Task: estimate the HSE06 on r2SCAN geometries result for an O atom (bonded to 3 Ga; 3.32 Å from the defect) at interstitial H (charge +1; as a hydroxyl; nearest metals Ga at 2.3 Å, Ga at 2.5 Å, Ga at 2.6 Å, Ga at 2.7 Å and Ga at 2.9 Å) in amorphous In-Ga-O with In:Ga = 1:5 (remark: such values missed their lab check; a learned potential made the glass).
Answer: nuclear quadrupole coupling constant C_Q of ¹⁷O 5.11 MHz